Computed values

Formula	Space group	System	Method	Remark	Result
Cu16Mg8RhGe7Te32	I-42m	-	r2SCAN+rVV10	-	ΔEf -0.30 eV per atom
Ba2La2Se5	Cmce	-	the study of doping limits (r2SCAN+rVV10, against HSE06's band edges)	-	n-type pinning energy below the CBM -0.44 eV; p-type doping limit above the VBM 0.69 eV; max(n-type doping limit below CBM, p-type doping limit above VBM) 0.69 eV
Pb7CdTi12O32	Cm	(001) surface	r2SCAN+rVV10	-	surface energy σ 0.29 J m⁻²
Y6C2N	C2/m	-	r2SCAN+D4	-	maximum local magnetic moment 0.04 μB; magnetisation μ0M 0.06 T; abs((N_↑ − N_↓)/(N_↑ + N_↓)) at EF 5 %
GaV3O(130) slab	Cmcm	-	r²SCAN	-	workfunction 3.99 eV
ScTa2S4	Imm2	-	r²SCAN	-	average volume per atom 18.4 A^3/atom
InBiS2	R-3m	-	r²SCAN	-	shear modulus 22 GPa; modulus of elasticity 55 GPa
CuB11S12O54	P1	-	r2SCAN+rVV10	the magnetic order is undecided	maximum local magnetic moment 0.91 μB; magnetisation μ0M 0.03 T; energy of the lowest non-ferromagnetic order relative to the ferromagnetic state 0.0 meV per magnetic atom